First-principles data

| Compound | Space group | Case | Functional | Remark | Result |
|---|---|---|---|---|---|
| bare Ru(0001) slab | - | C atom (bonded to 2 H and 2 C; 3.7 Å above the adsorbate-free surface's top heavy atom; one of 3 alike) of intact adsorbed HexSH, 0.99 nm⁻² coverage | RPBE ΔSCF on r2SCAN+rVV10 geometries | its lab check passed, but had no case like this; at best metastable, as a reacted form is lower | C 1s binding energy (referenced to the Fermi level, calibrated to one measured line) 284.47 eV |
| ZnInGaO4 | R3m | vanadium atom occupying a Ga lattice site, ordered model, q = +2, n_def = 1×10²⁰ cm⁻³, without phonon-carrier scattering | HSE06 (partly with r2SCAN force constants) + T-matrix and Boltzmann transport | the same calculation in r2SCAN missed its lab check on dopants that give free carriers; the real, disordered material conducts heat much less well | average phonon-defect scattering rate at 0.5 THz due to the mass difference only 0.00038 ns⁻¹; average phonon-defect scattering rate at 1 THz due to the mass difference only 0.0059 ns⁻¹; average phonon-defect scattering rate at 1.5 THz due to the mass difference only 0.030 ns⁻¹; average phonon-defect scattering rate at 2 THz due to the mass difference only 0.090 ns⁻¹; average phonon-defect scattering rate at 3 THz due to the mass difference only 0.15 ns⁻¹; average phonon-defect scattering rate at 4 THz due to the mass difference only 0.91 ns⁻¹ |
| the gas-phase reaction SnCl3(NC4H8) → SnCl3 + NC4H8 | - | NC4H8: pyrrolidino | PBE0-D3(BJ) | - | reactant Sn-N distance to the leaving group 1.992 Å; total bond order to the leaving ligand (Wiberg-Mayer analysis) 0.83; reciprocal of the compliance constant of the bond that breaks 277 N/m; QTAIM charge of the leaving ligand in the reactant -0.42 e; D_e to unrelaxed fragments 256 kJ mol⁻¹ |
| a shorted capacitor of wurtzite Al0.67Sc0.33N (0001) between V-ended VN(111) electrodes | - | 8 cation planes thick, ordered alloy with zigzag chains of the rarer cation, rock-salt VN strained to fit the film, abrupt single-domain model, planes counted from the interface that the polarization points away from | r2SCAN+rVV10 | not checked against measurements; an electrode reconstructed | out-of-plane polar displacement of cations relative to anions in cation layer 7 0.54 Å; out-of-plane polar displacement of cations relative to anions in cation layer 8 0.55 Å |
| adsorbed Si2H6 + adsorbed Cl → adsorbed SiH3SiH2 + adsorbed HCl on Si-terminated NiSi2(111) | - | - | r2SCAN+rVV10//rev-vdW-DF2 | the same calculation in rev-vdW-DF2 missed its lab check | activation energy relative to the separately adsorbed reactants 1.47 eV |
| a-Si3N4 surface bearing 4.3 NH2 groups and 4.3 NH groups per nm² | - | dicarbonyl(methylcyclopentadienyl)(nitrosyl)molybdenum adsorbed, 1.16 nm² slab cell, gas phase at 10 Pa | transition-state theory on HSE06-D3(BJ)//r2SCAN+rVV10 | not checked against measurements; one patch of a glass that a learned potential made; the slab has a lower form | log10 of the equilibrium fractional coverage by the intact molecule at 250 °C, ignoring reactions -5.3 |
| single Co adatom on 1 ML pseudomorphic W/Mo(110) | - | - | PBEsol | not checked against measurements; functionals disagree on its spin; the added element's arrangement is assumed | ΔE_hop, easy direction 0.643 eV |
| solid C3H9NOSi (SMILES CC(C)=NO[SiH3]) | - | molecular crystal, space group P21/c, Z = 4 in the primitive cell | r2SCAN+rVV10//rev-vdW-DF2 | the same calculation in rev-vdW-DF2 missed its lab check on differences between like compounds; melting and decomposition are ignored | log₁₀[p_vap(-75 °C)/Pa] -0.8; log₁₀[p_vap(-25 °C)/Pa] 2.5; log₁₀[p_vap(25 °C)/Pa] 4.7; temperature for a sublimation pressure of 1 Torr 240 K |
| amorphous In-Ga-Zn-O (In:Ga:Zn = 1:3:6) | - | Zn atom (bonded to 3 O; to 4 O without the defect; 2.34 Å from the defect) at an O vacancy (charge 0; the missing O was bonded to 1 Ga and 3 Zn; nearest metals Zn at 1.5 Å, Ga at 1.5 Å, Zn at 2.0 Å, Zn at 2.3 Å and Zn at 3.4 Å) | r²SCAN | such values missed their lab check; a learned potential made the glass | QCC C_Q for Zn-67 54.1 MHz; asymmetry η_Q of the quadrupole coupling tensor 0.28 |
| polar orthorhombic (Pca21) Hf0.5Zr0.5O2 with Ti on 9.38% of the cation sites | - | stress-free, one quasi-random Zr15Hf14Ti3O64 cell, uniform polarization reversal with the polar and spacer layers swapping roles | PBEsol | not checked against measurements | ΔE(reversed − initial), same dopant site occupancy 0.4 meV per formula unit; half the switched polarization along c 51.7 μC/cm2 |
| a free-standing (-201) film of 6 cation layers cut from β (C2/m) Ga2O3 | - | indexed on a 12.2 × 3.0 × 5.8 Å cell, at +2% biaxial strain, bare | r2SCAN+rVV10 | not checked against measurements | average Bader charge on the cations of cation plane 1, counting inwards from the surface (mean of the two sides) 1.93 e; average Bader charge on the cations of cation plane 2, counting inwards from the surface (mean of the two sides) 1.93 e; average Bader charge on the cations of cation plane 3, counting inwards from the surface (mean of the two sides) 1.94 e |
| t-Te | - | substitutional Si (Si_Te) | HSE06 | - | minimum Si–Te interatomic distance in charge state 0 2.53 Å; off-center distance of the Si dopant, charge state 0 0.80 Å; minimum Si–Te interatomic distance in charge state -2 2.65 Å; off-center distance of the Si dopant, charge state -2 0.10 Å |